C<sub>22</sub>H<sub>28</sub>CuN<sub>2</sub>O<sub>10</sub> [P-1, No. 2] by r²SCAN+rVV10 -> Bader volume averaged over N sites 11.1 Å3, Bader volume averaged over H sites 6.2 Å3, Bader volume averaged over Cu sites 9.2 Å3, Bader volume averaged over C sites 8.7 Å3, Bader volume averaged over O sites 15.4 Å3
Sr<sub>4</sub>SiP<sub>4</sub> [P4<sub>2</sub>/nmc, No. 137] by r²SCAN+rVV10 -> Bader volume averaged over Sr sites 20.0 Å3, Bader volume averaged over Si sites 9.3 Å3, Bader volume averaged over P sites 37.3 Å3
Sn<sub>3</sub>Cu<sub>4</sub>MgSr<sub>2</sub> [P-4m2, No. 115] by r²SCAN -> Bader volume averaged over Sr sites 19.6 Å3, Bader volume averaged over Mg sites 8.2 Å3, Bader volume averaged over Cu sites 21.1 Å3, Bader volume averaged over Sn sites 28.9 Å3
Cu<sub>2</sub>Pt<sub>8</sub>Hf [C2/m, No. 12] by r²SCAN -> Bader volume averaged over Hf sites 11.0 Å3, Bader volume averaged over Pt sites 16.7 Å3, Bader volume averaged over Cu sites 10.5 Å3
Rb2MnI2Cl4 [I4/mmm] by r²SCAN+U+rVV10 -> Bader volume averaged over Rb sites 29.5 Å3, Bader volume averaged over Mn sites 10.0 Å3, Bader volume averaged over I sites 42.4 Å3, Bader volume averaged over Cl sites 30.7 Å3
InRb<sub>2</sub>Br<sub>3</sub> [C2/c, No. 15] by r²SCAN+rVV10 -> Bader volume averaged over Rb sites 29.4 Å3, Bader volume averaged over In sites 34.7 Å3, Bader volume averaged over Br sites 44.6 Å3
UBaRbI<sub>6</sub> [P-31c, No. 163] by r²SCAN+U -> Bader volume averaged over Rb sites 32.0 Å3, Bader volume averaged over Ba sites 30.3 Å3, Bader volume averaged over U sites 24.5 Å3, Bader volume averaged over I sites 59.9 Å3
ScLa<sub>3</sub>P<sub>5</sub> [P6<sub>3</sub>/mcm, No. 193] by r²SCAN -> Bader volume averaged over La sites 20.6 Å3, Bader volume averaged over Sc sites 10.1 Å3, Bader volume averaged over P sites 25.6 Å3
VMn6Al5 [Immm] by r²SCAN -> Bader volume averaged over V sites 11.9 Å3, Bader volume averaged over Mn sites 15.9 Å3, Bader volume averaged over Al sites 12.1 Å3
Sm<sub>4</sub>Si<sub>2</sub>O<sub>7</sub>S<sub>3</sub> [I4<sub>1</sub>/amd, No. 141] by r²SCAN -> Bader volume averaged over Sm sites 15.8 Å3, Bader volume averaged over Si sites 2.8 Å3, Bader volume averaged over O sites 13.5 Å3, Bader volume averaged over S sites 27.1 Å3
C9H10N4S2 [P-1] by r²SCAN+rVV10 -> Bader volume averaged over C sites 9.9 Å3, Bader volume averaged over H sites 5.7 Å3, Bader volume averaged over N sites 14.6 Å3, Bader volume averaged over S sites 26.3 Å3
Sc<sub>2</sub>Te [Immm, No. 71] by r²SCAN -> Bader volume averaged over Sc sites 17.9 Å3, Bader volume averaged over Te sites 36.8 Å3
La3AgAl3Sn2 [P-62m] by r²SCAN -> Bader volume averaged over La sites 24.1 Å3, Bader volume averaged over Ag sites 26.4 Å3, Bader volume averaged over Al sites 20.9 Å3, Bader volume averaged over Sn sites 34.6 Å3
Ir<sub>2</sub>Sr<sub>3</sub>Ge<sub>4</sub> [C2/m, No. 12] by r²SCAN -> Bader volume averaged over Sr sites 19.2 Å3, Bader volume averaged over Ir sites 25.8 Å3, Bader volume averaged over Ge sites 24.8 Å3
RbAg7Br12 [Im-3] by r²SCAN+rVV10 -> Bader volume averaged over Rb sites 27.7 Å3, Bader volume averaged over Ag sites 19.4 Å3, Bader volume averaged over Br sites 31.0 Å3
KRb2Cs3I6 [C2/m] by r²SCAN+rVV10 -> Bader volume averaged over Cs sites 42.0 Å3, Bader volume averaged over Rb sites 30.8 Å3, Bader volume averaged over K sites 24.2 Å3, Bader volume averaged over I sites 64.2 Å3